| Compound | System | Theory | Remark | Isotropic part of the ²⁹Si hyperfine tensor [MHz] | ²⁹Si anisotropic hyperfine parameter b (with A∥ = a + 2b) [MHz] |
|---|---|---|---|---|---|
| 4H-silicon carbide | Si-site vanadium paired with the C vacancy, 4H polytype, charge +1, spin 1, on the hexagonal site of C and the hexagonal site of Si, about C3v symmetry, nucleus: Si with 4 C at 1.88 to 1.89 Å, 3.28 Å from the atom with the most spin, mean of 3 alike | DD-PBE0 on HSE06 geometries | the isotropic part lacks core polarization | -8.82 | -0.73 |